We ran r2SCAN+D3(BJ) on the (001) surface of BaTiS4 [C2/c] (8.3 Å film) and found that its γ_surf is 0.42 J/m².
When MgB (11-20) [#166] (6.2 Å thin film) is calculated with DFT (LDA) (remark: doubtful: it includes the strain energy of another functional's geometry), the γ_surf is 1.76 J/m².